Compound  Space group  System  Method  Formation energy [eV]
TiWO4  Pnc2  V_O (q = 0) center (next to 1 Ti and 2 W), 24-atom simulation cell, with respect to the elemental phases  PBEsol  5.2